Crystal & System & Method & net spin within the atom's Voronoi cell [electrons] \\
\hline
Si & Al(i) defect, charge +2, spin 1/2, about Td symmetry, nucleus: Si with 4 Si at 2.35 to 2.36 Å, 8.18 Å from the atom with the most spin, mean of 12 alike & r2SCAN on HSE06 geometries & 0.003 \\